{"compound": "gaseous GeMe3(NMe2)", "method": "PBE0-D3(BJ)", "dipole moment μ [D]": 0.67, "HOMO level [eV]": -5.88, "calculated HOMO/LUMO gap, ΔE_H-L [eV]": 5.60, "vibrational zero-point energy [kJ/mol]": 503.4, "S° at T = 298 K [J/(mol K)]": 446, "harmonic vibrational frequency of the most intense IR band [cm⁻¹]": 2937}